Crystal  System  Theory  Remark  ZPE-uncorrected reaction energy (electronic energies only) [eV]  Gibbs free energy change at 200 °C for gaseous reactants and products each at 1 bar [eV]  Gibbs free energy change at 300 °C for gaseous reactants and products each at 1 bar [eV]  Gibbs free energy change at 400 °C for gaseous reactants and products each at 1 bar [eV]
the reaction 2 Ru(chd)(CO)3(g) + 3 SiH4(g) → Ru2Si3(s) + 2 C6H6(g) + 6 CO(g) + 8 H2(g)  chd: 1,3-cyclohexadiene  RPBE//rev-vdW-DF2  this method missed its lab check, putting depositions too far uphill  1.34  -6.27  -7.66  -9.05